Simulation summary

amorphous Ga-Zn mixed oxide with a molar Ga-to-Zn ratio of 1:1, Ga atom (bonded to 4 O; 3.56 Å from the defect) at an O vacancy holding one H (charge -1; as H on metal; the missing O was bonded to 2 Ga and 1 Zn; nearest metals Ga at 1.7 Å, Ga at 2.0 Å, Zn at 2.2 Å, Ga at 3.6 Å and Ga at 3.6 Å) by r2SCAN (remark: not checked against measurements; a learned potential made the glass; metals trap two of the electrons; without the cell's charged background, about 0.2 eV higher per unit of positive charge; with the core hole its sign may differ) → initial-state Ga 1s core-level shift (CLS) from the mean Ga binding energy in the defect-free film -0.53 eV, initial-state ΔBE(Ga 1s) vs. the same atom without the defect -0.20 eV
zinc-blende InAs in F-43m, Sn on As's site, charge +1, 2 unpaired electrons, no free-carrier scattering by HSE06 (partly with r2SCAN force constants) + T-matrix and Boltzmann transport (remark: the same calculation in r2SCAN missed its lab check on dopants that give free carriers; the defect's scattering is probably a little low; leaves out scattering by the defect's spin or reorientation; rough, as its electronic state depends on the k-points) → defect concentration for a 10% reduction in lattice thermal conductivity at 300 K 3.8e+18 per cm³, defect concentration for a 50% reduction in lattice thermal conductivity at 300 K 7.9e+19 per cm³
Q³ α-cristobalite SiO2(101) surface (4.9 SiOH nm⁻²), band of the bend of OH bonded to La and Si (one mode per cell) at the reacting site after the step La-O-H* + Hf(NMe2)4 → La-O-Hf(NMe2)3* + HNMe2 (earlier: LaCp3 binds at O-H and loses Cp as CpH, then H2O replaces the grafted group's Cp with OH, releasing CpH (twice)), 1.6 nm² supercell by rev-vdW-DF2 (remark: such values missed their lab check in r2SCAN+rVV10; other bonds also changed, which the equation doesn't show; the product may have lower forms) → ω_harm 995 cm^-1
wurtzite GaN in P63mc, Mn on Ga's site next to Sc on Ga's site, charge +2, spin 1, about Cs symmetry, nucleus: Ga with 4 N at 1.92 to 2.04 Å, 3.21 Å from the atom with the most spin, mean of 2 alike by DD-PBE0 on HSE06 geometries → CQ(⁶⁹Ga) 29.0 MHz, Voronoi atomic spin population ρ 0.008 electrons
Al(CH3CH(CH2)CH3)3 adsorbed on Al/Ni-terminated NiAl(110) precovered with 2.4 Me-amd per nm², 1.64 nm² cell, Me-amd: N,N'-dimethylacetamidinate by rev-vdW-DF2 (remark: this method missed its lab check on clean surfaces; it may split as it lands) → chemisorption or physisorption energy (negative if bound) -0.76 eV
a-Al2O3/a-InGa3Zn2O8 stack, O atom (bonded to 2 Ga at 1.82 to 2.10 Å, 1 Zn at 2.01 Å and 1 In at 2.24 Å; 4.6 Å from the defect's centre; 4.6 Å into the amorphous InGa3Zn2O8 from the interface) at an O vacancy (charge +2; 6.5 Å into the amorphous InGa3Zn2O8 from the interface) in a stack by PBEsol ΔSCF on HSE06 geometries (remark: atoms' shifts narrowly missed their lab check; one small model of the interface; includes a wider rearrangement of the stack; atoms move off their sites) → ΔEB(O 1s) referenced to the average line position inside the a-InGa3Zn2O8 layer without the defect 0.37 eV, initial-state term of the O 1s XPS chemical shift, measured from the mean peak position within the amorphous InGa3Zn2O8 layer of the model without the defect 0.40 eV, final-state relaxation component of the oxygen 1s photoemission shift from the average line inside the amorphous InGa3Zn2O8 before the defect is introduced -0.03 eV
vacant O site near the interface of the ZrO2/SiO2 stack on the (001) face of Si, located 3.7 Å into the amorphous ZrO2 film from interface 3, the second SiO2/ZrO2 interface, bonded to 3 Zr atoms by r2SCAN (remark: one site in one model; a metastable level in HSE06; the same calculation in HSE06 missed its lab check) → trap energy ET − EV for the +1/0 transition, referenced to the Si valence band 0.35 eV
amorphous In-Zn oxide (In:Zn = 1:2), Zn atom (neighbours O at 1.96, 2.02, 2.02 and 2.07 Å; nearest metal Zn at 3.17 Å; 2.24 Å from the defect) at interstitial H (charge +1; as a hydroxyl; nearest metals Zn at 2.2 Å, Zn at 2.5 Å, In at 2.6 Å, In at 2.6 Å and In at 2.8 Å) by HSE06 on r2SCAN geometries (remark: such values missed their lab check; a learned potential made the glass) → ⁶⁷Zn NQCC (C_Q) -14.5 MHz, electric field gradient asymmetry parameter 0.84
extra Ir atom in amorphous phosphosilicate with eight Si per P, charge state q = 0, lowest-energy site per supercell, averaged over supercells by r2SCAN (remark: the glass is a bond-switching model) → Bader charge of Ir 0.10 e, total magnetic moment 1 μB
bromine grain-boundary diffusion along the CSL Σ5 (310)[001] symmetric tilt boundary in face-centred cubic rhodium by PBEsol (remark: the same calculation in r2SCAN missed its lab check) → activation energy for migration of the Br–vacancy pair on Rh sites along [001] 1.63 eV, activation energy for migration of the Br–vacancy pair on Rh sites along [1-30] 1.56 eV, Br interstitial(cy) migration barrier along [001] 1.01 eV, Br interstitial(cy) migration barrier along [1-30] 0.99 eV
hydroxylated rutile-phase SnO2(110) with 4.7 on-top OH and 4.7 bridging OH per square nanometre, C atom (in C2H5Ga; bonded to 3 H and C) of the adsorbed product of the step O-H* + O-GaEt2* → (O)2GaEt* + C2H6 (earlier: GaEt3 binds at O-H and loses Et as C2H6), adsorbed at an areal density of 0.78/nm² by PBEsol ΔSCF on r2SCAN+rVV10 geometries (remark: its lab check passed, but had no case like this; the product may have lower forms) → EB(C 1s) (adsorbate-free surface E_vac = 0, calibrated to one experimental line) 289.56 eV
GaSb (F-43m) with C on 1.56% of the Sb sites (2.7×10²⁰ cm⁻³), periodic array of neutral dopants, at the undoped r2SCAN+rVV10 lattice, no spin-orbit coupling by r2SCAN (remark: the same calculation in HSE06 missed its lab check) → calculated change in the gap between the host-like VBM and CBM on doping -0.105 eV
F-covered amorphous HfO2 (6.7 F atoms/nm²), ligand transfer F* + SiCl3(CH3) → Cl* + SiFCl2(CH3), which hands Cl to a top Hf atom (originally bonded to 5 F and 1 O), surface unit cell of 1.19 nm² by ωB97M-V//r2SCAN+rVV10 (remark: not checked against measurements; one patch of a glass that a learned potential made; the surface is metastable, as it has a lower form) → ΔE_ads before reaction (negative if bound) -0.79 eV, overall reaction energy, separated reactants to separated products -0.28 eV, ΔE_rxn (separated reactants → adsorbed products, before desorption) -0.83 eV, product desorption energy 0.55 eV
one adsorbed rhodium atom at a step with a triangular microfacet (B type) on the (111) surface of gold by r2SCAN+rVV10 (remark: this method missed its lab check on metal adatoms; the adatom is metastable, as it's lower once it enters or rearranges the surface; functionals disagree on its spin) → adatom binding energy at the foot of the step, relative to the free atom (negative if bound) -4.036 eV
aqueous-phase conversion of [Y(C6H6O7)(H2O)5]⁺ to [Y(C6H5O7)(H2O)5] with release of H⁺, ligand, in any protonation state: citrate by r2SCAN-D4/SMD//B3LYP-D4 with no outer waters and a literature proton hydration energy (remark: the same calculation in ωB97M-V/SMD missed its lab check; the method's mean absolute error on like measurements is 4.0 log units) → −log₁₀ Ka (T = 25 °C) 2.2
twofold-coordinated O with a dangling bond (bonded to two Hf) near the a-HfO2/monolayer-WS2 interface, at a depth of 1.5 Å in amorphous HfO2 from interface 2 by TASK (remark: one site in one model; shallow levels aren't counted) → most stable charge state from VBM to CBM of ML WS2 -1 e
diamond (C), Zr_C, most favourable atomic arrangement for each defect charge by HSE06 → ΔEf (q = +1, EF = E_VBM) at a hydrostatic volume change ΔV/V0 = -1.5% 694 meV, ΔEf (q = +1, EF = E_VBM) at a hydrostatic volume change ΔV/V0 = +1.5% -678 meV, change in defect formation energy at -2% biaxial strain in the (001) plane, most favorable orientation, charge state +1, Fermi level at the VBM 1686 meV, change in defect formation energy at +2% biaxial strain in the (001) plane, most favorable orientation, charge state +1, Fermi level at the VBM -1402 meV, change in defect formation energy at -1% strain under uniaxial stress along [110] for charge state +1, most favorable orientation, Fermi level at the VBM 287 meV, change in defect formation energy at +1% strain under uniaxial stress along [110] for charge state +1, most favorable orientation, Fermi level at the VBM -507 meV
cubic AlNi3 in Pm-3m, ordered fcc (L1_2), tensile axis ∥ [111], σij = 0 except for the axial component by PBEsol (remark: past the first instability in PBEsol) → σ_true at 12.5% tensile strain 29.5 GPa, σ_true at 15% tensile strain 32.3 GPa, σ_true at 17.5% tensile strain 34.4 GPa, σ_true at 20% tensile strain 35.8 GPa, σ_true at 22.5% tensile strain 36.5 GPa, σ_true at 25% tensile strain 36.8 GPa
monoclinic O2Zr in P21/c, Nb_Zr-La_Zr, charge -1, spin 1/2, about C1 symmetry, nucleus: O with 1 Nb at 2.15 Å and 3 Zr at 2.16 to 2.27 Å, 2.15 Å from the atom with the most spin by HSE06 → isotropic ¹⁷O HFCC 1.52 MHz, anisotropic ¹⁷O hyperfine coupling constant b (A∥ = a + 2b) -3.04 MHz, e²qQ/h for ¹⁷O -1.05 MHz, asymmetry parameter η 0.81, Voronoi atomic spin population ρ 0.026 electrons, local p-channel spin population (PAW-sphere projection) 0.005 electrons
hydroxylated (111) face of MgO with fluorine in place of 1.1 of the original 13.1 bridge-bonded OH groups per square nanometer, reaction OH(surface) + 1/2 F2(g) → F(surface) + 1/2 O2(g) + 1/2 H2(g), surface unit cell of 0.92 nm² by RPBE//r2SCAN+rVV10 (remark: not checked against measurements) → mean reaction energy between zero coverage and this coverage -1.37 eV
Cp adsorbed on Al/Cu-terminated η2-CuAl(001) (axes b < c < a) by rev-vdW-DF2 (remark: this method missed its lab check) → formation energy with CH4(g) and H2(g) as reference states 4.78 eV
gaseous NbF4(NHtBu), name: (tert-butylamido)tetrafluoroniobium by binary-encounter-Bethe (BEB) theory on Hartree-Fock orbitals with an ωB97M-V threshold (remark: not checked against measurements) → total electron-impact ionization cross section at 12 eV 0.203 Å², total electron-impact ionization cross section at 15 eV 0.766 Å², total electron-impact ionization cross section at 20 eV 3.54 Å², total electron-impact ionization cross section at 30 eV 9.56 Å², total electron-impact ionization cross section at 50 eV 15.6 Å², total electron-impact ionization cross section at 70 eV 17.7 Å²
AlF3, PKA on the F sublattice, α-AlF3, 2-fold coordinated by Al, 176-atom supercell at 0 K, recoil along [0.76 0.24 -1 0.91], 28° from the nearest bond direction, impact parameter 0.7 Å to the F atom 5.0 Å ahead by r2SCAN molecular dynamics (remark: not checked against measurements; from the kinematics of one head-on collision with a free atom) → lowest H ion impact energy that can deliver the threshold recoil for any residual damage 234 eV, lowest He ion impact energy that can deliver the threshold recoil for any residual damage 77.9 eV, lowest B ion impact energy that can deliver the threshold recoil for any residual damage 48.5 eV, lowest F ion impact energy that can deliver the threshold recoil for any residual damage 44.8 eV, lowest Ar ion impact energy that can deliver the threshold recoil for any residual damage 51.3 eV, lowest As ion impact energy that can deliver the threshold recoil for any residual damage 69.4 eV
gas-phase ion-pair formation e⁻ + CoCp(py) → Co(py)⁺ + Cp⁻ + e⁻, py: pyridine by r2SCAN-D4//ωB97X-D3(BJ) (remark: not checked against measurements) → minimum energy thermochemically required for the reaction at 0 K 7.82 eV